Simulation summary

| crystal | space group | system | method | calculated energy of the lowest unoccupied state relative to the highest occupied state [eV] |
|---|---|---|---|---|
| Ge$_{3}$Si | R3m | neutral Ge interstitial, supercell size: 28 atoms | DFT-HSE06 | 0.221 |